- SrB2S4 (Cc), Bi incorporated on the S sublattice (site 2 of 4), site fraction 1/24: DFT (LDA) net spin moment of the cell 1 μB, largest spin moment on one atom 0.331 μB
- RaAg2SnS4 (I222), neutral vacancy on the Sn sublattice, periodic cell with 32 atoms: OFR2 (remark: doubtful: the moment doesn't fit the electron count, so bands are partly filled on this k-mesh) net spin moment of the cell 2.163 μB, largest spin moment on one atom 0.269 μB
- ScInGa2N4 (C2/m), neutral vacancy on the Ga sublattice, periodic cell with 32 atoms: DFT (PBEsol) (remark: doubtful: the moment doesn't fit the electron count, so bands are partly filled on this k-mesh) net spin moment of the cell 1.495 μB, largest spin moment on one atom 0.179 μB
- Hf2N2Se (Immm), Bi incorporated on the Se sublattice, site fraction 1/5: PBEsol+SOC net spin moment of the cell 0.968 μB, largest spin moment on one atom 0.262 μB, largest orbital moment on one atom, in size 0.110 μB
- LuAlO3 (Imma), neutral vacancy on the Lu sublattice, periodic cell with 40 atoms: optB88-vdW net spin moment of the cell 3 μB, largest spin moment on one atom 0.536 μB
- Mo4SSe5Te2 (P3m1), neutral vacancy on the Mo sublattice (site 4 of 4), periodic cell with 36 atoms: SCAN+rVV10 (remark: doubtful) net spin moment of the cell 0.256 μB, largest spin moment on one atom 0.041 μB
- MgHgS2 (Cm), Cu substituting for Mg (site 2 of 2), 1 in 8: DFT (LDA) (remark: doubtful: the moment doesn't fit the electron count, so bands are partly filled on this k-mesh) net spin moment of the cell 0.850 μB, largest spin moment on one atom 0.255 μB
- MnS (I-4m2), Cl incorporated on the S sublattice, site fraction 1/16: SOGGA (remark: doubtful) net spin moment of the cell 0.000 μB, largest spin moment on one atom 3.912 μB
- Ca2PbI6 (R-3m), neutral I vacancy (site 3 of 3), 36-atom cell: vdW-DF-cx net spin moment of the cell 1 μB, largest spin moment on one atom 0.240 μB
- Sc6IrCo5 (C2/m), Pt incorporated on the Co sublattice (site 1 of 3), site fraction 1/15: DFT (LDA) (remark: doubtful: the smearing may have much effect on the result) net spin moment of the cell 0.018 μB, largest spin moment on one atom 0.004 μB
- ordered HgS0.25Se0.75 (Pmn2_1), As incorporated on the Se sublattice (site 1 of 2), site fraction 1/12: hybrid DFT (HSE06) (remark: doubtful) net spin moment of the cell 0.499 μB, largest spin moment on one atom 0.090 μB
- Sr3CaFe4O12 (P4/mmm), neutral vacancy on the O sublattice (site 2 of 3), periodic cell with 40 atoms: HSE12s (remark: doubtful) net spin moment of the cell 34 μB